DFT results

Within SevenNet-0 (machine-learned potential), Co3Pd5 (Pmm2) (remark: without LO-TO splitting) is found to have a highest-frequency Γ mode without LO–TO splitting of 246 1/cm. tetragonal InAg<sub>2</sub>Sb (P4/mmm, tetragonal) was studied in DFT-LDA (remark: without LO-TO splitting), where its highest-frequency Γ mode without LO–TO splitting equals 156 1/cm. cubic IrPb<sub>2</sub> (Fm-3m, cubic) was studied in PET-MAD-S 1.6 (machine-learned potential) (remark: without LO-TO splitting), where its highest-frequency Γ mode without LO–TO splitting equals 114 1/cm. Within r2SCAN+D3(BJ), triclinic CH<sub>3</sub>F<sub>2</sub>NOS (P-1, triclinic) (under 1 GPa) (remark: without LO-TO splitting) is found to have a highest-frequency Γ mode without LO–TO splitting of 3168 1/cm. Within PET-OMat-S (machine-learned potential), tetragonal PdCuAu<sub>6</sub> (I4/mmm, tetragonal) (remark: without LO-TO splitting) is found to have a highest-frequency Γ mode without LO–TO splitting of 177 1/cm. AuSnBi (R-3m) was studied in rVV10 (remark: without LO-TO splitting), where its highest-frequency Γ mode without LO–TO splitting equals 115 1/cm. Within DFT (PBEsol), hexagonal Pd<sub>3</sub>Al (P6<sub>3</sub>/mmc, hexagonal) (remark: without LO-TO splitting) is found to have a highest-frequency Γ mode without LO–TO splitting of 259 1/cm. hexagonal Hf<sub>5</sub>Ga<sub>4</sub> (P6<sub>3</sub>/mcm, hexagonal) was studied in DFT (PBEsol) (remark: without LO-TO splitting), where its highest-frequency Γ mode without LO–TO splitting equals 237 1/cm.